| crystal | case | theory | q_IAO(Co) [e] | IAO partial charge summed over the glycinate ligand [e] | mean IAO fragment charge per aquo ligand [e] | hydroxide ligand IAO charge [e] | maximum hydrogen IAO charge [e] |
|---|---|---|---|---|---|---|---|
| [Co(C2H4NO2)(OH)(H2O)3]⁺ cation in water | octahedral, singlet, ligand bound by 1 amine N and 1 carboxyl O; ligand, in any protonation state: glycinate | ωB97M-V/SMD//B3LYP-D4 with no outer waters | 1.42 | -0.36 | 0.17 | -0.56 | 0.445 |